First-principles data

We ran r²SCAN+rVV10 with HSE06 band edges on P4/nmm WO3(001) on Fdd2 Ag2O3(010) and found that its valence band discontinuity ΔEv (positive if higher in the film) is -0.841 eV and its conduction band discontinuity ΔEc (positive if higher in the film) is -0.877 eV.
We ran r²SCAN+rVV10 with HSE06 band edges on the hexagonal cadmium sulfide (10-10)/titanium dioxide (110) [P4_2/mnm] interface and found that its valence band discontinuity ΔEv (positive if higher in the film) is 1.40 eV and its conduction band discontinuity ΔEc (positive if higher in the film) is 0.217 eV.
We ran r²SCAN+rVV10 with HSE06 band edges on R-3m B6O(0001) on P63/mmc MoTe2(0001) and found that its valence band discontinuity ΔEv (positive if higher in the film) is -1.98 eV and its conduction band discontinuity ΔEc (positive if higher in the film) is -0.386 eV.
We ran r²SCAN+rVV10 with HSE06 band edges on the rhombohedral barium titanate (11-20)/orthorhombic lanthanum indate (100) interface and found that its valence band discontinuity ΔEv (positive if higher in the film) is -0.116 eV and its conduction band discontinuity ΔEc (positive if higher in the film) is -0.799 eV.
We ran r²SCAN+rVV10 with HSE06 band edges on the hexagonal beryllium oxide (10-10)/monoclinic lanthanum disilicate (001) interface and found that its valence band discontinuity ΔEv (positive if higher in the film) is 0.136 eV and its conduction band discontinuity ΔEc (positive if higher in the film) is 2.78 eV.
When the cubic zinc sulfide (110)/cubic strontium titanate (100) interface, lattice match 3 is calculated with r²SCAN+rVV10 with HSE06 band edges, the valence band discontinuity ΔEv (positive if higher in the film) is 1.69 eV and the conduction band discontinuity ΔEc (positive if higher in the film) is 1.76 eV.
We ran r²SCAN+rVV10 with HSE06 band edges on P4mm PbTiO3(100) on I4mm Pb2ZrTiO6(110) [perovskite (100)] and found that its valence band discontinuity ΔEv (positive if higher in the film) is 0.0933 eV.
We ran r²SCAN+rVV10 with HSE06 band edges on Cmcm TlI(001) on Cmcm La3TaO7(001) and found that its valence band discontinuity ΔEv (positive if higher in the film) is 1.21 eV and its conduction band discontinuity ΔEc (positive if higher in the film) is -1.46 eV.
When I4mm Pb2ZrTiO6(100) [perovskite (110)] on I-42d CuInSe2(110) is calculated with r²SCAN+rVV10 with HSE06 band edges, the valence band discontinuity ΔEv (positive if higher in the film) is -2.01 eV.
When the rhombohedral iridium trifluoride (01-12)/rhombohedral gallium oxide (01-12) interface is calculated with r²SCAN+rVV10 with HSE06 band edges, the valence band discontinuity ΔEv (positive if higher in the film) is 2.26 eV and the conduction band discontinuity ΔEc (positive if higher in the film) is 0.852 eV.
When the tetragonal tin monoxide (001)/tetragonal hafnium oxide (001) interface, lattice match 2 is calculated with r²SCAN+rVV10 with HSE06 band edges, the valence band discontinuity ΔEv (positive if higher in the film) is 4.70 eV and the conduction band discontinuity ΔEc (positive if higher in the film) is -1.37 eV.
When the orthorhombic Y3TaO7(010)/tetragonal CZTS(001) interface is calculated with r²SCAN+rVV10 with HSE06 band edges, the valence band discontinuity ΔEv (positive if higher in the film) is -2.92 eV and the conduction band discontinuity ΔEc (positive if higher in the film) is 0.812 eV.
When the hafnium oxide (011) [Pbca]/rhombohedral indium fluoride (01-12) interface is calculated with r²SCAN+rVV10 with HSE06 band edges, the valence band discontinuity ΔEv (positive if higher in the film) is 2.50 eV and the conduction band discontinuity ΔEc (positive if higher in the film) is 2.07 eV.
When the trigonal magnesium iodide (0001)/orthorhombic barium metasilicate (001) interface is calculated with r²SCAN+rVV10 with HSE06 band edges, the valence band discontinuity ΔEv (positive if higher in the film) is -0.264 eV and the conduction band discontinuity ΔEc (positive if higher in the film) is -2.59 eV.
We ran r²SCAN+rVV10 with HSE06 band edges on the trigonal neodymium oxysulfide (01-11)/tetragonal AlGaAs2(100) [zincblende (110)] interface, lattice match 2 (remark: 4f levels left out) and found that its valence band discontinuity ΔEv (positive if higher in the film) is -2.48 eV and its conduction band discontinuity ΔEc (positive if higher in the film) is -0.338 eV.
When the tetragonal RuIn3(100)/cubic strontium oxide (100) interface is calculated with r²SCAN+rVV10 with HSE06 band edges, the valence band discontinuity ΔEv (positive if higher in the film) is 2.86 eV and the conduction band discontinuity ΔEc (positive if higher in the film) is -1.36 eV.
When the hexagonal cadmium selenide (0001)A/rhombohedral Bi2Te2Se(0001) interface is calculated with r²SCAN+rVV10 with HSE06 band edges, the valence band discontinuity ΔEv (positive if higher in the film) is -0.750 eV and the conduction band discontinuity ΔEc (positive if higher in the film) is 0.410 eV.
We ran r²SCAN+rVV10 with HSE06 band edges on the tetragonal Sr4As2O(001)/rhombohedral magnesium carbonate (10-14) interface and found that its valence band discontinuity ΔEv (positive if higher in the film) is 4.58 eV and its conduction band discontinuity ΔEc (positive if higher in the film) is -0.827 eV.
When the cubic lanthanum hafnate (110)/tetragonal copper aluminum diselenide (110) interface is calculated with r²SCAN+rVV10 with HSE06 band edges, the valence band discontinuity ΔEv (positive if higher in the film) is -2.31 eV and the conduction band discontinuity ΔEc (positive if higher in the film) is 1.29 eV.
When C2/m As2Te3(001) on R-3m Sb2Te2Se(0001) is calculated with r²SCAN+rVV10 with HSE06 band edges, the valence band discontinuity ΔEv (positive if higher in the film) is -0.0445 eV and the conduction band discontinuity ΔEc (positive if higher in the film) is 0.414 eV.
When the rhombohedral Ca2PI(10-14)/cubic cadmium sulfide (110) interface is calculated with r²SCAN+rVV10 with HSE06 band edges, the valence band discontinuity ΔEv (positive if higher in the film) is 0.678 eV and the conduction band discontinuity ΔEc (positive if higher in the film) is 0.893 eV.
We ran r²SCAN+rVV10 with HSE06 band edges on the trigonal CaMg2Sb2(0001)/rhombohedral alumina(0001) interface and found that its valence band discontinuity ΔEv (positive if higher in the film) is 4.62 eV and its conduction band discontinuity ΔEc (positive if higher in the film) is -2.40 eV.
We ran r²SCAN+rVV10 with HSE06 band edges on the cubic argon(100)/tetragonal tin dioxide (100) interface, lattice match 2 and found that its valence band discontinuity ΔEv (positive if higher in the film) is -2.01 eV and its conduction band discontinuity ΔEc (positive if higher in the film) is 5.55 eV.
When F-43m ZnS(110) on R-3c LaAlO3(10-14) is calculated with r²SCAN+rVV10 with HSE06 band edges, the valence band discontinuity ΔEv (positive if higher in the film) is 1.94 eV and the conduction band discontinuity ΔEc (positive if higher in the film) is 0.103 eV.
We ran r²SCAN+rVV10 with HSE06 band edges on the rhombohedral barium hexafluorostannate (01-12)/cubic bismuth silicon oxide (110) interface and found that its valence band discontinuity ΔEv (positive if higher in the film) is -4.05 eV and its conduction band discontinuity ΔEc (positive if higher in the film) is 0.331 eV.
We ran r²SCAN+rVV10 with HSE06 band edges on the orthorhombic Si2CN4(100)/cubic lead selenide (110) interface and found that its valence band discontinuity ΔEv (positive if higher in the film) is -2.02 eV and its conduction band discontinuity ΔEc (positive if higher in the film) is 3.44 eV.
When Fm-3m KBr(100) on Fm-3m SrTe(100) is calculated with r²SCAN+rVV10 with HSE06 band edges, the valence band discontinuity ΔEv (positive if higher in the film) is -2.84 eV and the conduction band discontinuity ΔEc (positive if higher in the film) is 0.478 eV.
When Pbam Bi2Al4O9(010) on P4mm BaTiO3(110), fit 3 is calculated with r²SCAN+rVV10 with HSE06 band edges, the valence band discontinuity ΔEv (positive if higher in the film) is -0.304 eV and the conduction band discontinuity ΔEc (positive if higher in the film) is 0.272 eV.
When the cubic rubidium calcium fluoride (110)/cubic silicon(110) interface is calculated with r²SCAN+rVV10 with HSE06 band edges, the valence band discontinuity ΔEv (positive if higher in the film) is -5.79 eV and the conduction band discontinuity ΔEc (positive if higher in the film) is 1.81 eV.
When the rhombohedral nickel bromide (0001)/hexagonal zinc oxide (10-10) interface is calculated with r²SCAN+rVV10 with HSE06 band edges, the valence band discontinuity ΔEv (positive if higher in the film) is -0.379 eV and the conduction band discontinuity ΔEc (positive if higher in the film) is 0.381 eV.
We ran r²SCAN+rVV10 with HSE06 band edges on the rhombohedral scandium borate (10-14)/titanium dioxide (100) [P4_2/mnm] interface and found that its valence band discontinuity ΔEv (positive if higher in the film) is -0.220 eV and its conduction band discontinuity ΔEc (positive if higher in the film) is 2.72 eV.
We ran r²SCAN+rVV10 with HSE06 band edges on the orthorhombic disilicon dinitride oxide (110)/rhombohedral Ga7Te10(01-12) interface and found that its valence band discontinuity ΔEv (positive if higher in the film) is -1.57 eV and its conduction band discontinuity ΔEc (positive if higher in the film) is 3.60 eV.